Simulation summary

Calculations on a 3-layer stack of WS2 in AbA CaC AbA stacking (sites lettered from the bottom, anions in capitals, doped by two symmetric gates, carriers at 300 K, atoms held fixed) with r2SCAN+rVV10 (remark: not checked against measurements) yield a fraction of carriers in layer 1 from the bottom at a hole density of 0.3×10¹³ cm⁻² of 0.23, a fraction of carriers in layer 2 from the bottom at a hole density of 0.3×10¹³ cm⁻² of 0.54, a fraction of carriers in layer 3 from the bottom at a hole density of 0.3×10¹³ cm⁻² of 0.23, a fraction of the doped electrons in layer 1 from the bottom at n = 0.3×10¹³ cm⁻² of 0.21, a fraction of the doped electrons in layer 2 from the bottom at n = 0.3×10¹³ cm⁻² of 0.58 and a fraction of the doped electrons in layer 3 from the bottom at n = 0.3×10¹³ cm⁻² of 0.21. With DFT-LDA, we obtain for a 3-layer stack of BN in Ab Ca Ab stacking (notation starts at the bottom, capitals mark anions, charge added by symmetric dual gating, carriers thermalized at 300 K, structure kept fixed) (remark: not checked against measurements) a fraction of carriers in layer 1 from the bottom at a hole density of 0.3×10¹³ cm⁻² of 0.13, a fraction of carriers in layer 2 from the bottom at a hole density of 0.3×10¹³ cm⁻² of 0.75 and a fraction of carriers in layer 3 from the bottom at a hole density of 0.3×10¹³ cm⁻² of 0.13. Calculations on 3L MoSe2 (AbA CaC AbA) (notation starts at the bottom, capitals mark anions, charge added by symmetric dual gating, carriers thermalized at 300 K, structure kept fixed) with DFT-LDA (remark: not checked against measurements) yield a fraction of carriers in layer 1 from the bottom at a hole density of 0.3×10¹³ cm⁻² of 0.22, a fraction of carriers in layer 2 from the bottom at a hole density of 0.3×10¹³ cm⁻² of 0.57, a fraction of carriers in layer 3 from the bottom at a hole density of 0.3×10¹³ cm⁻² of 0.22, a fraction of the doped electrons in layer 1 from the bottom at n = 0.3×10¹³ cm⁻² of 0.23, a fraction of the doped electrons in layer 2 from the bottom at n = 0.3×10¹³ cm⁻² of 0.54 and a fraction of the doped electrons in layer 3 from the bottom at n = 0.3×10¹³ cm⁻² of 0.23. With DFT-LDA, we obtain for a 3-layer MoS2 slab with the stacking sequence AbA BcB AbA (notation starts at the bottom, capitals mark anions, charge added by symmetric dual gating, carriers thermalized at 300 K, structure kept fixed) (remark: not checked against measurements) a fraction of carriers in layer 1 from the bottom at a hole density of 0.3×10¹³ cm⁻² of 0.20, a fraction of carriers in layer 2 from the bottom at a hole density of 0.3×10¹³ cm⁻² of 0.61, a fraction of carriers in layer 3 from the bottom at a hole density of 0.3×10¹³ cm⁻² of 0.20, a fraction of the doped electrons in layer 1 from the bottom at n = 0.3×10¹³ cm⁻² of 0.31, a fraction of the doped electrons in layer 2 from the bottom at n = 0.3×10¹³ cm⁻² of 0.38 and a fraction of the doped electrons in layer 3 from the bottom at n = 0.3×10¹³ cm⁻² of 0.31.